Computed values

Crystal  Case  Theory  Remark  ⁶⁷Zn quadrupolar coupling constant C_Q [MHz]  Electric field gradient asymmetry parameter
low-density amorphous structure of InGaZnO$_4$ at 4.75 grams per cubic centimetre  Zn atom (bonded to 4 O at 1.91 to 2.08 Å), quenched, defect-free, sample ID 6  r²SCAN  such values missed their lab check; a learned potential made the glass  -18.8  0.51